DFT (PBEsol) run on Cs2Hg3I8 in P1 finished: a-axis length = 7.342 angstrom, length of lattice vector b = 7.697 angstrom, length of lattice vector c = 11.53 angstrom
r²SCAN+rVV10 run on LaCu2Sb2Se2O4 in Fmmm finished: a-axis length = 5.435 angstrom, length of lattice vector b = 5.437 angstrom, length of lattice vector c = 24.72 angstrom
r2SCAN meta-GGA run on Ti3Pd5 in P4/mmm, Ni on the Ti site (next to 9 Pd and 5 Ti), substitution level 1/12 finished: a-axis length = 3.231 angstrom, length of lattice vector c = 11.61 angstrom, average of the 14 shortest interatomic distances from the doping site = 2.891 angstrom, change in cell volume per atom = -1.286 %
r2SCAN meta-GGA run on WRu5Si4 in P4/mmm, Pd on the Ru site (8-fold site), 10% Pd doping finished: a-axis length = 2.890 angstrom, length of lattice vector c = 15.52 angstrom, average of the 8 shortest interatomic distances from the doping site = 2.581 angstrom, change in cell volume per atom = 1.338 %
r2SCAN meta-GGA run on Rb2CaNiF6 in Fm-3m finished: a-axis length = 8.492 angstrom
r2SCAN meta-GGA run on Y2CoPdC in P4/mmm finished: a-axis length = 4.966 angstrom, length of lattice vector c = 3.569 angstrom
r2SCAN meta-GGA run on MoAl4 in I4/m finished: a-axis length = 6.557 angstrom, length of lattice vector c = 3.507 angstrom, theoretical density = 4.491 g/cm3, mean nearest-neighbour distance = 2.663 angstrom, minimum interatomic distance = 2.652 angstrom; vs experiment: MoAl4 (Cm): density 4.287 g/cm³ (X-ray)
r2SCAN meta-GGA run on ScPd4Ga2Al in R-3m finished: a-axis length = 4.404 angstrom, length of lattice vector c = 21.68 angstrom, theoretical density = 8.717 g/cm3, mean nearest-neighbour distance = 2.610 angstrom, minimum interatomic distance = 2.511 angstrom
r2SCAN meta-GGA run on ZrNi4P2 in P4_2/mnm, W on the Zr site, substitution level 1/4 finished: a-axis length = 6.865 angstrom, length of lattice vector c = 3.517 angstrom, average of the 18 shortest interatomic distances from the doping site = 2.883 angstrom, change in cell volume per atom = -1.643 %
r²SCAN+D3(BJ) run on rhombohedral Bi2Te3 in R-3m, Sb substituting for Te (3-fold site), 1 in 21 finished: a-axis length = 4.392 angstrom, length of lattice vector c = 31.15 angstrom, average of the 3 shortest interatomic distances from the doping site = 3.018 angstrom, change in cell volume per atom = -1.509 %
r2SCAN meta-GGA run on Ba2BO3Br in P-3m1, Ge on the B site, substitution level 1/6 finished: a-axis length = 5.601 angstrom, length of lattice vector c = 11.06 angstrom, average of the 3 shortest interatomic distances from the doping site = 1.763 angstrom, change in cell volume per atom = 2.638 %
HSE06 hybrid DFT run on LaScBi2O6 in R3, N on the O site (site 2 of 2), substitution level 1/24 finished: a-axis length = 6.005 angstrom, length of lattice vector c = 15.31 angstrom, average of the 4 shortest interatomic distances from the doping site = 2.373 angstrom, change in cell volume per atom = 1.093 %
DFT (PBEsol) run on UPt4B in P6/mmm finished: a-axis length = 5.351 angstrom, length of lattice vector c = 7.657 angstrom
r2SCAN meta-GGA run on AsP3 in R3, Si substituting for As, 1 in 18 finished: a-axis length = 7.895 angstrom, length of lattice vector c = 4.568 angstrom, average of the 3 shortest interatomic distances from the doping site = 2.317 angstrom, change in cell volume per atom = -0.462 %
r2SCAN meta-GGA run on Zr3Ir2PdAl3 in P-62m finished: a-axis length = 7.197 angstrom, length of lattice vector c = 3.494 angstrom, theoretical density = 8.958 g/cm3, mean nearest-neighbour distance = 2.669 angstrom, average distance between Ir and its 9 nearest neighbours = 2.763 angstrom
DFT (PBEsol) run on ScZr2Zn6, (10-10)-oriented slab, t_film ≈ 13 Å, surface ∥ parent {11-20}_hex finished: a-axis length = 3.158 angstrom, length of lattice vector b = 7.398 angstrom, mean nearest-neighbour distance = 2.612 angstrom, geometric thickness (center to center of the outermost atoms) = 10.92 angstrom
r2SCAN meta-GGA run on Sc6CoAg2 in Amm2 finished: a-axis length = 3.407 angstrom, length of lattice vector b = 14.21 angstrom, length of lattice vector c = 7.768 angstrom
r2SCAN meta-GGA run on Ir3Si in I4/mcm, Ru on the Si site, substitution level 1/8 finished: a-axis length = 5.261 angstrom, length of lattice vector c = 7.993 angstrom, average of the 8 shortest interatomic distances from the doping site = 2.561 angstrom, change in cell volume per atom = 0.811 %
r2SCAN meta-GGA run on Zr2InN MAX phase, Bi on the In site, substitution level 1/8 finished: a-axis length = 3.292 angstrom, length of lattice vector c = 14.92 angstrom, average of the 12 shortest interatomic distances from the doping site = 3.208 angstrom, change in cell volume per atom = 0.199 %
r2SCAN meta-GGA run on NiWO4 (nickel tungstate) in P2_1/c finished: a-axis length = 5.514 angstrom, length of lattice vector b = 4.679 angstrom, length of lattice vector c = 5.545 angstrom, theoretical density = 7.821 g/cm3, mean nearest-neighbour distance = 1.912 angstrom, β (conventional cell) = 114.5 °
r2SCAN meta-GGA run on AgBC4N4 in P-43m, P substituting for N, 1 in 16 finished: a-axis length = 5.758 angstrom, average distance from the dopant site to its nearest neighbor = 1.538 angstrom, change in cell volume per atom = 0.687 %
r2SCAN meta-GGA run on BaLaTe2 in P6_3/mmc finished: a-axis length = 4.683 angstrom, length of lattice vector c = 16.14 angstrom
r2SCAN meta-GGA run on galena (PbS) in Fm-3m, Sc substituting for Pb, 1 in 27 finished: a-axis length = 5.952 angstrom, average of the 6 shortest interatomic distances from the doping site = 2.674 angstrom, change in cell volume per atom = -1.073 %
r2SCAN meta-GGA run on Ag5Al7 in P2/m finished: a-axis length = 5.836 angstrom, length of lattice vector b = 3.927 angstrom, length of lattice vector c = 9.058 angstrom
r2SCAN meta-GGA run on AgCuIn4 in Fmmm, Pt on the Cu site, substitution level 1/4 finished: a-axis length = 9.556 angstrom, length of lattice vector b = 9.470 angstrom, length of lattice vector c = 11.29 angstrom, average of the 10 shortest interatomic distances from the doping site = 2.854 angstrom, change in cell volume per atom = 0.563 %
HSE06 hybrid DFT run on SrV3O7 in Pmmn, Mn on the vanadium site (10-fold site), substitution level 1/12 finished: a-axis length = 5.280 angstrom, length of lattice vector b = 10.38 angstrom, length of lattice vector c = 5.601 angstrom, average distance from the dopant site to its nearest neighbor = 1.652 angstrom, change in cell volume per atom = -0.249 %
r2SCAN meta-GGA run on CdHg2SSe2 in Cm, Cl on the S site, substitution level 1/6 finished: a-axis length = 7.484 angstrom, length of lattice vector b = 12.98 angstrom, length of lattice vector c = 7.083 angstrom, average of the 4 shortest interatomic distances from the doping site = 2.895 angstrom, change in cell volume per atom = 2.033 %
r2SCAN meta-GGA run on Pd4AgO8 in C2/m, F on the O site (site 2 of 3), substitution level 1/16 finished: a-axis length = 10.87 angstrom, length of lattice vector b = 6.057 angstrom, length of lattice vector c = 5.908 angstrom, average of the 3 shortest interatomic distances from the doping site = 2.259 angstrom, change in cell volume per atom = 2.001 %
r2SCAN meta-GGA run on phenacite-type germanium nitride, Ir on the Ge site, substitution level 1/18 finished: a-axis length = 7.990 angstrom, length of lattice vector c = 3.085 angstrom, average of the 4 shortest interatomic distances from the doping site = 1.975 angstrom, change in cell volume per atom = 0.216 %
rVV10 run on CuAs2Se in P3m1, Li on the Cu site, substitution level 1/9 finished: a-axis length = 3.836 angstrom, length of lattice vector c = 7.038 angstrom, average of the 4 shortest interatomic distances from the doping site = 2.468 angstrom, change in cell volume per atom = 0.034 %
r2SCAN meta-GGA run on NaCu4S4 in P-3m1 finished: a-axis length = 3.795 angstrom, length of lattice vector c = 12.05 angstrom, theoretical density = 4.479 g/cm3, mean nearest-neighbour distance = 2.288 angstrom, minimum interatomic distance = 2.097 angstrom; vs experiment: a = 3.83, c = 12.07 Å
r2SCAN meta-GGA run on Cd3Zn4O7 in Cm, Mg on the Zn site (site 1 of 4), substitution level 1/12 finished: a-axis length = 5.780 angstrom, length of lattice vector b = 3.338 angstrom, length of lattice vector c = 19.78 angstrom, average of the 4 shortest interatomic distances from the doping site = 1.999 angstrom, change in cell volume per atom = 0.038 %